We ran DD-r2SCAN on W on Al's site in α-Al2O3 (space group R-3c) (net spin 0 μB at charge -3 and 1 μB at charge -4) (remark: one charge is never the lowest (negative U); an unsure charge correction; a lower state was found) and found that its transition level above valence band (-3/-4) is 8.45 eV and its transition level below conduction band (-3/-4) is 1.70 eV.
We ran DFT-HSE06 on interstitial hydrogen in cubic ordered Ga0.25Al0.75P (space group P-43m, No. 215) (alloy with an ordered atomic arrangement) (remark: a lower state may be missing) and found that its transition level above valence band (+1/-1) is 1.36 eV and its transition level below conduction band (+1/-1) is 0.94 eV.
We ran DD-RSH-CAM on a germanium-on-aluminum substitution in cubic ordered Ga0.875Al0.125As (space group F-43m, No. 216) (alloy with an ordered atomic arrangement) (remark: spin-orbit coupling matters here, and is left out; a less sure level; this method missed its lab check) and found that its transition level above valence band (+1/0) is 1.69 eV and its transition level below conduction band (+1/0) is 0.02 eV.
We ran DFT-r2SCAN on a defect pair of a scandium-on-silicon substitution and a native carbon interstitial in 4H-carborundum (at the k site of Si, total magnetic moment 0 μ_B for q = -1 and 1 μ_B for q = -2) (remark: this method missed its lab check) and found that its transition level above valence band (-1/-2) is 2.32 eV and its transition level below conduction band (-1/-2) is 0.29 eV.
When Ag on Pb's site in Pb2ZrTiO6 (space group R3m) (on the 3a site with 9 O neighbours at a mean 2.77 Å) is calculated with DD-RSH-CAM (remark: less sure for a partly filled d or f shell; a charge may not be stable; this method missed its lab check), the transition level above valence band (+1/-1) is 0.74 eV, the transition level below conduction band (+1/-1) is 3.68 eV, the transition level above valence band (-1/-2) is 3.34 eV and the transition level below conduction band (-1/-2) is 1.08 eV.
When Bi on Zn's site in zinc-blende ZnSe (space group F-43m) is calculated with DFT-HSE06 (remark: spin-orbit coupling matters here, and is left out; the host's gap may be too narrow), the transition level above valence band (+1/0) is 2.05 eV and the transition level below conduction band (+1/0) is 0.37 eV.
When Pt on Si's site next to Sn on Si's site in diamond cubic Si (space group Fd-3m) (in its lowest form at each charge) is calculated with DD-r2SCAN (remark: the spin is unsure), the transition level above valence band (0/-1) is 0.95 eV, the pressure coefficient of the transition level's height above the valence band (0/-1) is 4 meV/GPa and the pressure coefficient of the transition level's depth below the conduction band (0/-1) is -21 meV/GPa.
When Al on Si's site next to Si on N's site in beta-Si3N4 (space group P63/m) (on the N site with 3 Si neighbours at a mean 1.73 Å, net spin 0 μB at charge +2 and 1 μB at charge +1) is calculated with DFT-r2SCAN (remark: it has rearranged away from the named sites; one charge is never the lowest (negative U); this method missed its lab check), the transition level above valence band (+2/+1) is 1.19 eV and the transition level below conduction band (+2/+1) is 3.80 eV.
When a tungsten-on-germanium substitution in rutile germanium(IV) oxide is calculated with DD-RSH-CAM (remark: spin-orbit coupling matters here, and is left out; less sure for a partly filled d or f shell; the host's gap may be too wide), the transition level above valence band (+2/+1) is 2.34 eV and the transition level below conduction band (+2/+1) is 2.86 eV.
We ran DD-r2SCAN on a defect pair of a cadmium-on-gallium substitution and a magnesium-on-gallium substitution in wurtzite gallium mononitride (space group P6_3mc, No. 186) (lowest-energy structure taken separately for each charge) (remark: the pair may not be bound; not checked against measurements) and found that its transition level above valence band (-1/-2) is 1.43 eV, its pressure coefficient of the transition level's height above the valence band (-1/-2) is 2 meV/GPa and its pressure coefficient of the transition level's depth below the conduction band (-1/-2) is 36 meV/GPa.
When a barium-on-tellurium substitution in α-tellurium(IV) oxide is calculated with DFT-HSE06 (remark: the host's gap may be too narrow), the transition level above valence band (0/-2) is 1.30 eV and the transition level below conduction band (0/-2) is 2.89 eV.
We ran r2SCAN+rVV10 with HSE06 band edges + a hydrogenic model with r2SCAN's band mass on an arsenic-on-selenium substitution in rock-salt lead monoselenide (remark: spin-orbit coupling matters here, and is left out; this method missed its lab check) and found that its transition level above valence band (0/-1) is 0.00 eV and its transition level below conduction band (0/-1) is 0.72 eV.